Crystal  Case  Theory  Remark  IR intensity per cell with the field normal to the surface [km/mol]
(101) surface of α-cristobalite SiO₂ with 4.9 Q³ silanols/nm²  band of the Zr-O stretch of OH bonded to Hf and Zr (mixed with the Hf-O stretch of O bonded to Hf and Zr; one mode per cell) at the reacting site after the step Zr-O-H* + Hf(NMe2)4 → Zr-O-Hf(NMe2)3* + HNMe2 (earlier: ZrCl4 binds at O-H and loses Cl as HCl, then H2O replaces the grafted group's Cl with OH, releasing HCl (three times)), slab model with a cell area of 1.6 nm²  r²SCAN+rVV10  not checked against measurements; the product may have lower forms; less sure, as it couples to atoms that were held  59